| Formula | Symmetry | System | Theory | Remark | Result |
|---|---|---|---|---|---|
| W5Mo | Cmmm | - | r²SCAN | - | calculated band-gap energy 0.00 eV |
| Ge3C | P-4m2 | - | optB88-vdW | - | formation energy 0.54 eV per atom |
| KAcPH | P4/nmm | - | HSE | - | calculated band-gap energy 1.43 eV |
| Ti2CuAl3 | R-3m | +0.75% biaxial strain parallel to (11-20) | LDA | - | magnetic moment per atom 0.00 Bohr magnetons per atom |
| CuCN | P6mm | using the AuCN cell parameters | HSE06+D3 | - | calculated lowest direct bandgap 3.519 eV |
| CoPt2Si6 | P-3m1 | - | r²SCAN | - | formation energy -0.43 eV per atom |
| MoAl | Cmmm | using the NbAl cell parameters | r²SCAN | - | average nearest-neighbor distance 2.818 angstrom; average distance from the Mo site to its 12 nearest neighbors 2.874 angstrom |
| B5N2As2Sb | R3m | - | GGA-PBEsol | without LO-TO splitting | top zone-centre optical mode 977 cm⁻¹ |
| Nb2N | P63/mmc | - | SevenNet-0 (machine-learned potential) | - | mean atomic volume 13.9 Å³/atom |
| HfCrSi2C4 | P3m1 | - | RPA@r2SCAN | - | formation energy 0.07 eV per atom |
| RbLi2TeF | P4/mmm | - | GGA-PBEsol | - | hole effective mass (harmonic mean over directions) 0.478 m_0; elastic modulus C11 38.74 GPa; elastic modulus C12 41.33 GPa; elastic modulus C13 4.63 GPa; elastic modulus C33 82.79 GPa |
| CsMgBiBr6 | P312 | - | HSE | - | calculated band-gap energy 4.38 eV |
| Y2Pt3NiAl2 | P3m1 | - | GGA-PBEsol | - | resistivity ρ at 300 K 20.4 micro-ohm cm |
| ordered SrGa0.5Al0.5 | R3m | - | HISS | doubtful | Fermi-surface average of vF 3.234 10⁵ m/s |
| Sc2GeC | R3m | - | RPA@r2SCAN | - | formation energy -0.68 eV per atom |
| ZrScV10 | C2/m | - | r²SCAN | - | mean atomic volume 14.8 Å³/atom |
| GaAl5N4P2 | P3m1 | - | r²SCAN | - | mean atomic volume 13.3 Å³/atom |
| BaCuAgGeS3Se | P1 | - | PET-OMat-S (machine-learned potential) | without LO-TO splitting | top zone-centre optical mode 362 cm⁻¹ |
| PdAu2Zn2 | R-3m | -1.5% biaxial strain parallel to (0001) | HISS | without LO-TO splitting | top zone-centre optical mode 193 cm⁻¹ |
| MgAuP | P4/nmm | - | TM | - | density of electronic states g(E) within roughly 0.2 eV on either side of the Fermi level 0.085 states/eV per atom |
| ordered Cd0.5Hg0.5S0.25Se0.5Te0.25 | Amm2 | - | PET-OMat-S (machine-learned potential) | - | formation energy -0.35 eV per atom |
| TeBr3 | Cm | - | r2SCAN+D4 | - | calculated lowest direct bandgap 2.304 eV |
| NbRuSi | I4mm | - | r²SCAN | - | in-plane ρλ product 10.21 10⁻¹⁶ Ω m²; product of resistivity and electron mean free path along the c direction 14.53 10⁻¹⁶ Ω m² |
| LiZrRhSn | F-43m | - | revTPSS | - | hole effective mass (harmonic mean over directions) 0.942 m_0 |